DFT results

crystal	space group	method	remark	net magnetic moment μ [μB per atom]
tetragonal Hf₉Ta₁₀O₁₆H₁₃	No. 119	r²SCAN+rVV10	-	0.00
triclinic Cu₂GeO₅	No. 2	r²SCAN	-	0.00
orthorhombic CsNdCdTe₃	No. 63	r²SCAN+rVV10	4f moments left out	0.00
tetragonal La₂CuSiN₄	No. 82	r²SCAN	-	0.12